DFT results

Formula	Symmetry	Case	Theory	Remark	Magnetization M [μ_B/atom]
wurtzite manganese monosulfide	-	-	BLYP	not the ground state	2.49
orthorhombic Fe2Pt2Ni3	No. 65	-0.5% uniaxial strain along [100]	r2SCAN meta-GGA	-	1.23
VReSe2Te2	P-6m2	on the lattice of MoReSe2Te2	DFT-LDA	-	0.13
monoclinic MnSnS4	No. 10	spins alternating (100) planes	HSE06 hybrid DFT	-	0.00
tetragonal Cs3MnO4	No. 121	-	mTASK	-	0.25
monoclinic PdCrSe4	No. 10	-	HSE06 hybrid DFT	-	0.45
hexagonal RhCo3	No. 187	+1% uniaxial strain along [0001]	DFT-LDA	-	1.30
rhombohedral perovskite lanthanum chromium oxide	-	-1.5% biaxial strain in the (10-10) plane	mBJ	-	0.00